DFT results

An O atom (bonded to 3 In and 1 Ga; to 3 In without the defect; 3.20 Å from the defect) at an O vacancy (charge 0; the missing O was bonded to 3 In and 1 Ga; nearest metals Ga at 1.5 Å, In at 1.8 Å, In at 2.4 Å, In at 3.3 Å and Ga at 3.3 Å) in amorphous In-Ga oxide (In:Ga = 3:1) was studied in LAK on r²SCAN geometries (remark: such values missed their lab check; a learned potential made the glass), where its ¹⁷O C_Q equals -2.24 MHz.
an isolated neutral Be–Mg atom pair (lowest-energy electronic solution found, vs. two non-interacting atoms) was studied in scalar-relativistic PBE0 (remark: not checked against measurements), where its two-body interaction energy at 0.6 Å separation equals 101.7 eV, its two-body interaction energy at 0.7 Å separation equals 62.55 eV, its two-body interaction energy at 0.8 Å separation equals 40.78 eV, its two-body interaction energy at 0.9 Å separation equals 28.19 eV, its two-body interaction energy at 1 Å separation equals 20.52 eV and its two-body interaction energy at 1.1 Å separation equals 15.52 eV.
gaseous MnO (name: manganese monoxide) was studied in ωB97M-V without VV10//ωB97X-D3(BJ) (remark: not checked against measurements), where its isotropic static electronic polarizability equals 7.15 Å3.
Within scalar-relativistic CCSD(T), an isolated pair of neutral Si and Mn atoms (lowest electronic state found, relative to the separate atoms) (remark: not checked against measurements) is found to have a two-body interaction energy at 0.45 Å separation of 978.1 eV, a two-body interaction energy at 0.5 Å separation of 725.4 eV, a two-body interaction energy at 0.6 Å separation of 426.7 eV, a two-body interaction energy at 0.7 Å separation of 266.5 eV, a two-body interaction energy at 0.8 Å separation of 164.5 eV and a two-body interaction energy at 0.9 Å separation of 99.53 eV.
Within r²SCAN+rVV10, antipolar orthorhombic Pbca Hf₀.₅Zr₀.₅O₂ with an aluminum cation fraction of 6.25% and a compensating oxygen-vacancy concentration of 1.56% of O sites (coherent with the (001) plane of the polar phase at -3% biaxial strain, in its own most stable orientation, one SQS supercell (Hf₁₅Zr₁₅Al₂O₆₃)) (remark: not checked against measurements) is found to have a relative energy with respect to the ferroelectric Pca2_1 film of -67.5 meV per formula unit.
the aqueous cleavage of the Si-N bond of SiF2-NH in the ring SiF2NH(SiH2NH)2 (a cluster model of silicon nitride) by water (extra explicit H2O: 3, medium: pure water, path: associative, not the lowest found) was studied in PBE0-D3(BJ)/SMD//B3LYP-D4 (remark: this method missed its lab check; ωB97M-V's Si-N barriers are far below those from measured etch rates), where its ΔG‡(25 °C, largest rise from reactants or any earlier minimum) equals 57.2 kJ mol⁻¹.
An S atom (bonded to H and C, and to Ti of the surface) of intact adsorbed EtSH on clean TiN(100) (θ = 0.86 nm⁻²) was studied in PBEsol ΔSCF on r²SCAN+rVV10 geometries (remark: not checked against measurements), where its core-level S 2p3/2 binding-energy shift (relative to S bonded to H and C in gaseous EtSH, after adding the adsorbate-free surface's work function) equals -2.04 eV.
Within r²SCAN+rVV10, strontium- and zirconium-codoped wurtzite GaN, with 4.17% and 4.17% of cation sites occupied, respectively (fully relaxed, single Ga₄₄Sr₂Zr₂N₄₈ SQS) (remark: not checked against measurements) is found to have a piezoelectrically stiffened longitudinal sound velocity along the c axis of 7.59 km/s.
Within scalar-relativistic PBE0, an isolated neutral Na–Mo atom pair (lowest-energy electronic solution found, vs. two non-interacting atoms) (remark: not checked against measurements) is found to have a two-body interaction energy at 0.5 Å separation of 934.5 eV, a two-body interaction energy at 0.6 Å separation of 514.2 eV, a two-body interaction energy at 0.7 Å separation of 299.6 eV, a two-body interaction energy at 0.8 Å separation of 187.6 eV, a two-body interaction energy at 0.9 Å separation of 124.6 eV and a two-body interaction energy at 1 Å separation of 84.57 eV.
CrOBr⁺ formation from gaseous CrO₂Br⁺ by neutral loss of O was studied in ωB97M-V//ωB97X-D3(BJ) (remark: not checked against measurements; unsure, as CCSD(T) disagrees; the double hybrid and the other functionals disagree; a ground state's spin is unsure), where its energy of dissociation at 0 K equals 2.75 eV.
Randomly placed interstitial O atoms in NbSi2 [P6222] (12.2 per 100 lattice sites, atoms at rest, averaged over directions) was studied in PBEsol + Kubo-Greenwood (remark: not checked against measurements), where its residual resistivity ρ0 equals 281 μΩ cm and its specific residual resistivity of the defects ρ0/c equals 23 μΩ cm per % of sites.
A Sr-on-Hf substitution in monoclinic hafnium oxide [P2₁/c, monoclinic] (net magnetization 0 μB (q = 0), 1 μB (q = -1), metastable geometry for q = -1) was studied in HSE (remark: one charge is never the lowest (negative U); such values missed their lab check), where its reorganization energy in charge state -1, from the optimized geometry of charge state 0 equals 4.07 eV.
Within HSE, an Y-on-Zr substitution in tetragonal zirconium silicate (ZrSiO₄) [I4₁/amd, tetragonal] (ground-state structure at each charge state q) (remark: not checked against measurements) is found to have a ΔE^f (q = -1, EF = Ev, hydrostatic, ΔV/V0 = -1.5%) of 182 meV, a ΔE^f (q = -1, EF = Ev, hydrostatic, ΔV/V0 = +1.5%) of -181 meV, a change in defect formation energy at -2% biaxial strain in the (001) plane for charge state -1, with the Fermi level at the VBM of 326 meV, a change in defect formation energy at +2% biaxial strain in the (001) plane for charge state -1, with the Fermi level at the VBM of -297 meV, a strain-induced shift in formation energy for the lowest-energy defect orientation, uniaxial stress along [100], -1% strain, q = -1, EF = E_VBM of 75 meV and a strain-induced shift in formation energy for the lowest-energy defect orientation, uniaxial stress along [100], +1% strain, q = -1, EF = E_VBM of -73 meV.
Within scalar-relativistic r²SCAN, an isolated neutral Ar–Sc atom pair (most stable electronic state found) is found to have a relative energy E_rel of the second-lowest vs. the lowest electronic configuration found at 0.25 Å of 0.02 eV, a relative energy E_rel of the second-lowest vs. the lowest electronic configuration found at 0.4 Å of 0.63 eV, a relative energy E_rel of the second-lowest vs. the lowest electronic configuration found at 0.45 Å of 0.07 eV, a relative energy E_rel of the second-lowest vs. the lowest electronic configuration found at 0.7 Å of 0.16 eV, a relative energy E_rel of the second-lowest vs. the lowest electronic configuration found at 0.8 Å of 0.92 eV and a relative energy E_rel of the second-lowest vs. the lowest electronic configuration found at 0.9 Å of 0.80 eV.
An O atom (bonded to 3 Ga at 1.85 to 1.92 Å) (the higher in coupling of 2 such) in Ga₂O₃ in the amorphous state (defect-free, melt-quenched sample 4) was studied in r²SCAN with semicore states (remark: such values missed their lab check; a learned potential made the glass), where its ¹⁷O C_Q equals 6.41 MHz.
Within r²SCAN+rVV10, the reaction Si-O + HF → Si-F + H-O of one molecule with one Si-O bond in amorphous silicon oxycarbide with 9% C and no H (modelled as Si42C10O64) (at one 1.63 Å bond picked as typical, with the attacked Si bonded to 4 O, and the leaving O to 2 Si at an angle of 134° to the bond, in the product) (remark: the glass is a bond-switching model; the attacked bond doesn't fully break) is found to have a partial charge of the attacked silicon from Bader analysis of 3.28 e, a Bader effective charge of the departing O atom of -1.52 e, a q_Bader(F of the molecule) of -0.86 e and a Bader charge of the transferred hydrogen of 0.69 e.